First-principles data

isotropic Eliashberg theory in r2SCAN gives La5N4H (space group C2/m, No. 12) an isotropic Eliashberg Tc (r2SCAN, SOC-corrected where applicable) of 1.0 K.